DFT results

Within r2SCAN, Ca on Al's site next to Ge on Al's site in wurtzite AlN (space group P63mc) is found to have a minimum energy found with respect to the nearest pair for charge 0 and defect–defect distance 4.37 Å of 0.19 eV.
Within r2SCAN with HSE06 band edges, Sb_Sn in SnBeAsP (space group I2₁2₁2₁) (under the most favorable growth conditions for the defect) (remark: further charges may be stable) is found to have a defect formation energy with EF halfway between the VBM and CBM of 1.20 eV.
Within r2SCAN, a neutral In vacancy in Ti4InN (space group Cmcm) (In-rich) is found to have a formation energy before geometry optimization of 3.93 eV.
Within DD-RSH-CAM, Al_Zn in stannite-type ZnCu₂SiS₄ is found to have a trap level Et − Ev (0/+) of 2.75 eV, a trap depth Ec − Et (0/+) of 0.42 eV, a trap level Et − Ev (-/0) of 3.15 eV and a trap depth Ec − Et (-/0) of 0.03 eV.
Al₂Sr₃As₄(001) surface (space group C2/c) (terminated by half a plane of Sr, with AlAs beneath, from the bulk band edges) was studied in r2SCAN+rVV10, where its electron affinity equals 2.16 eV.
Within r2SCAN with HSE06 band edges, Ni_Mg in MgGeN₂ (space group I4̄2d) is found to have an unpaired electron count at charge +2 of 2, an unpaired electron count at charge +1 of 3, an unpaired electron count at charge 0 of 2 and an unpaired electron count at charge -1 of 1.
Oᵢ in WSr₃O₆ (space group R3̄) was studied in HSE06, where its trap level Et − Ev (+/2+) equals 0.69 eV, its trap depth Ec − Et (+/2+) equals 4.05 eV, its trap level Et − Ev (0/+) equals 1.41 eV, its trap depth Ec − Et (0/+) equals 3.32 eV, its trap level Et − Ev (2-/0) equals 2.78 eV and its trap depth Ec − Et (2-/0) equals 1.95 eV.
Within r2SCAN with HSE06 band edges, Cl on O's site in AgPO3 (space group P21/c) (site 4e at 0.12 0.49 0.67, in the growth that favours it most) is found to have a defect formation energy with EF halfway between the VBM and CBM of 1.61 eV.
Within r2SCAN with HSE06 band edges, V_Fe in β-FeSi₂ (frac. coords [0, 0.19, 0.19], Wyckoff symbol 8f) (remark: further charges may be stable) is found to have an unpaired electron count at charge +2 of 0.00, an unpaired electron count at charge +1 of 1, an unpaired electron count at charge 0 of 0.00, an unpaired electron count at charge -1 of 1 and an unpaired electron count at charge -2 of 0.00.
Within HSE06, HgCuAgSiS₄(001) surface (space group I4̄) (terminated by Cu (out of AgCu), with 2 S beneath, from the bulk band edges) is found to have an IP of 5.76 eV.
Within HSE06, Ga_Ge in kyanite-type Al₂GeO₅ (space group P1̄) (2i position, fractional coordinates 0.21, 0.7, 0.07) (remark: further charges may be stable) is found to have a trap level Et − Ev (-/0) of 1.08 eV and a trap depth Ec − Et (-/0) of 4.96 eV.
A disordered solid solution of Y₀.₇₅Lu₁.₂₅O₃ (space group Ia3̄) was studied in r2SCAN, where its average volume per atom equals 14.3 A^3/atom.